{"formula": "amorphous HfO2 with 6.7 OH per nm²", "case": "reaction O-H* + Hf(NMe2)4 → O-Hf(NMe2)3* + HNMe2 (Hf(NMe2)4 = tetrakis(dimethylamido)hafnium) at a full inhibitor layer of HCOOH (bound by HCOOH + OH* → CHO2* + H2O; 6.7 per nm²), less one molecule per cell,, 1.19 nm² cell", "xc": "HSE06-D3(BJ)//r2SCAN+rVV10", "remark": "not checked against measurements; one patch of a glass that a learned potential made; other bonds change too; the inhibitors move aside, over an unknown barrier", "ΔE_r for forming the adsorbed products from the non-interacting reactants [eV]": -1.32, "reaction energy to the fully separated products, referenced to the separated reactants [eV]": -0.96}
{"formula": "W(110), with half a layer of O in threefold hollows (2×1)", "case": "reaction Hf(NMe2)4 → Hf(NMe2)3* + NMe2* (Hf(NMe2)4 = tetrakis(dimethylamido)hafnium) at a full inhibitor layer of (dimethylamino)trimethylsilane (bound by SiMe3(NMe2) → SiC3H9* + C2H6N*; 1.2 per nm²), 1.70 nm² cell", "xc": "rev-vdW-DF2//r2SCAN+rVV10", "remark": "not checked against measurements", "ΔE_r for forming the adsorbed products from the non-interacting reactants [eV]": -0.22}